DFT results

* amorphous SiO2 with 4.1 OH per nm², tris(methylcyclopentadienyl)yttrium adsorbed on a full inhibitor layer of (dimethylamino)trimethylsilane (bound by SiMe3(NMe2) + H* → SiC3H9* + C2H7N; 2.8 per nm²), 1.45 nm² cell: rev-vdW-DF2//r2SCAN+rVV10 (remark: not checked against measurements; one patch of a glass that a learned potential made; the slab has a lower form) molecular adsorption energy (negative if bound) -0.69 eV
* clean (0001) facet of Ru, tris(acetylacetonato)rhodium adsorbed, surface cell area 1.57 nm²: RPBE//r2SCAN+rVV10 (remark: not checked against measurements; crowded by its periodic images; the adsorbed molecule has a nearly broken bond) molecular adsorption energy (negative if bound) 1.16 eV
* a-HfO2 with a surface OH coverage of 6.7 per nm², tetrakis(dimethylamido)hafnium adsorbed on a full inhibitor layer of 1-hexyne (bound by BuCCH + OH* → C6H9* + H2O; 5.0 per nm²), less one molecule per cell,, surface cell area 1.19 nm²: optB88-vdW//r2SCAN+rVV10 (remark: not checked against measurements; one patch of a glass that a learned potential made) molecular adsorption energy (negative if bound) -1.14 eV
* hydroxylated monoclinic ZrO2(-111), with 4.5 bridging OH per nm², carrying the product of O-H* + MoCp2H2 → O-MoH2(C5H5)* + CpH, H2 adsorbed, surface cell area 1.33 nm²: r2SCAN+rVV10 (remark: not checked against measurements) molecular adsorption energy (negative if bound) -0.16 eV
* H/O/TiN(111) with a full O layer on the next-layer N sites and an H:O ratio of 1:3, H sitting on O, HfCl4 adsorbed on a full inhibitor layer of 3-hexyne (bound by hexyne + H* → C6H11*; 3.1 per nm²), surface cell area 1.62 nm²: r2SCAN+rVV10 (remark: not checked against measurements) molecular adsorption energy (negative if bound) -0.44 eV
* bare c-TaN(100) (distorted), HfCl4 adsorbed on a full inhibitor layer of acetic acid (bound by AcOH → C2H3O2* + ½ H2; 5.2 per nm²), surface cell area 1.54 nm²: rev-vdW-DF2//r2SCAN+rVV10 (remark: not checked against measurements; its electronic state is in doubt; the ideal slab's distortion is peculiar to this cell) molecular adsorption energy (negative if bound) -0.30 eV
* Ru(0001) surface covered by disordered RuO2 with 3.8 OH/nm² (Ru native-oxide model), tetrakis(dimethylamido)hafnium adsorbed on a full inhibitor layer of butanethiol (bound by BuSH + OH* → C4H9S* + H2O; 3.8 per nm²), surface cell area 1.57 nm²: rev-vdW-DF2//r2SCAN+rVV10 (remark: not checked against measurements; includes a rearrangement of the surface; its electronic state is in doubt; one patch of a glass that a learned potential made) molecular adsorption energy (negative if bound) -0.73 eV
* hydroxyl-covered hexagonal La2O3(0001) (OH coverage 10.0 nm⁻²), MoO2Cl2 adsorbed, surface cell area 1.20 nm²: rev-vdW-DF2//r2SCAN+rVV10 (remark: not checked against measurements; includes a surface proton's move; the slab has a lower form; the surface has many forms, and lower ones may exist) molecular adsorption energy (negative if bound) -2.77 eV